Computed values

Compound; Symmetry; Case; Method; Result
Ti3Nb2Mo; P21/m; (013) surface; r²SCAN; E_vac − E_F 4.48 eV
CsPdAs (cesium palladium arsenide); Immm; -; r²SCAN; "modulus of rigidity (G) 14 GPa; Young's modulus E 36 GPa"
Fe5Sn; C2/m; (310) surface; r²SCAN; E_vac − E_F 4.53 eV
zinc blende magnesium sulphide; -; temperature: 300; PET-OMAD, anharmonic (SCPH), on a structure that the potential relaxed and DFT didn't; "lowest static phonon frequency in the supercell at 300 K (SCPH, machine-learned potential) 45 cm^-1; lowest static phonon frequency among unit-cell-doubling modes at 300 K from SCPH using a machine-learning interatomic potential 77 cm^-1; lowest static optical phonon frequency at Γ, if that mode is polar (SCPH, ML potential, 300 K) 317 cm^-1; anharmonicity score σ^A with quantum zero-point fluctuations at 300 K from SCPH using an MLIP 0.24; F_vib(300 K, SCPH, MLIP) 5.9 meV/atom; SCPH stabilisation temperature with a machine-learned force field 0.0 K"
strontium aluminum niobate; Fm-3m; -; HSE; calculated E_gap 4.61 eV
Th-Pb compound Th5Pb4; P6_3/mcm; (11-22) surface; r²SCAN; E_vac − E_F 3.58 eV
LaAuSb (lanthanum gold antimonide); P6_3/mmc; -; r²SCAN; "modulus of rigidity (G) 36 GPa; Young's modulus E 93 GPa"
Na2Sn4O9; P-3c1; (10-10) surface; r²SCAN; "ionization potential (semilocal DFT) 5.53 eV; electron affinity (semilocal DFT) 3.10 eV"
ordered Cd0.5Zn0.5Te0.25Se0.75; C2; -; r²SCAN; ion-clamped dielectric constant (r²SCAN) 6.89
Sc3AgN (scandium silver nitride); I4/mcm; -; r2SCANh; "ρ 4.98 g cm⁻³; ΔE vs. competing phases -28 meV/atom"
CdAlSbTe(11-20) slab; R3m; -; r²SCAN; "electron affinity (semilocal DFT) 3.72 eV; ionization potential (semilocal DFT) 5.18 eV"
CsKSnS3 (cesium potassium tin sulfide); C2/m; -; r²SCAN; "ρ 3.18 g cm⁻³; ΔE vs. competing phases -1 meV/atom; energy of cohesion 3.38 eV/atom"